Formula	Space group	Case	Method	Remark	Result
Si(CN2)2	Pn-3m	-	r2SCAN+rVV10	-	mean atomic volume 20.9 Å3/atom
K2NiF4-type Sr2CrO4	-	-	r²SCAN	-	ΔHf -2.81 eV per atom
MnNi6As	P4/mmm, No. 123	(201)-oriented surface	r2SCAN+rVV10	-	vacuum work function 4.85 eV
Li2ThPd5	I4/mmm, No. 139	-	r²SCAN	-	magnetic moment per atom 0.00 μB/atom
MnFeCo6	Amm2	-	phonons alone in PBEsol, with the spins held in order, at 300 K	-	electron MFP for e-ph scattering ℓe-ph(300 K) 26.9 nm; phonon contribution to the electrical resistivity at room temperature 7.63 μΩ cm
ZnNiO2	R-3m, No. 166	(10-14)-oriented surface	r2SCAN+U	-	valence band maximum below the vacuum level 5.06 eV
indium monoxide	I4/mmm, No. 139	(213)-oriented surface	r²SCAN	-	surface energy σ 0.88 J m⁻²
TiMoN2	P21/m, No. 11	-	r²SCAN	-	magnetic moment per atom 0.00 μB/atom
CaAu6Si2	P4/mmm, No. 123	-	r2SCAN, with independent particles	-	extinction coefficient k of the film at 193 nm 1.45; real part of the film's complex refractive index at 193 nm 1.42
BaNi2Si2	I4/mmm, No. 139	(103)-oriented surface, spin polarization neglected	r²SCAN	perhaps lowered by a distortion	surface energy σ 0.83 J m⁻²
Sc5Co2	C2/c	(30-1) surface, no spin	r²SCAN	-	surface energy σ 1.37 J m⁻²
Ba2Sr5B4S13	C2/c, No. 15	-	HSE06, with r2SCAN's spin-orbit correction	-	theoretical absorber energy bandgap (Eg) in the photodiode 3.54 eV
SrIr2Si2	I4/mmm	-	r2SCAN, with independent particles	-	extinction coefficient k of the film at 193 nm 1.65; real part of the film's complex refractive index at 193 nm 1.97; thickness for OD 3 at 193 nm 64 nm
MnCoGa	I4mm, No. 107	species: O2	r²SCAN	-	energy released on O2 uptake 6.88 eV per molecule; first-step gravimetric O2 capacity 6.5 %
In2F3	C2/m, No. 12	-	HSE06 with spin-orbit coupling where it matters, over all directions	-	CBM effective mass 0.56 m_0
TbOsGa3	Pm-3m, No. 221	-	r²SCAN	-	crystallographic density Dx 10.63 g cm⁻³; E_hull (compound itself excluded from the hull) 8 meV per atom; total density of states (TDOS) at EF 0.38 per eV per atom